r2SCAN+rVV10 run on (111) rs-MgO/rs-BeO SL, 1/1 superlattice, fully relaxed, space group R3, pseudocubic axes with a ≤ b ≤ c (remark: not checked against measurements; the rock-salt cell is probably only metastable; functionals disagree on whether it's polar; the structure is a saddle, not a minimum) finished: avg. Mg polar shift ∥ a = 0.024 Å, polar displacement parallel to b averaged over magnesium sites = 0.024 Å, average polar displacement of Mg along c = 0.024 Å, ionic polarization calculated from formal charges = 11.0 μC cm⁻²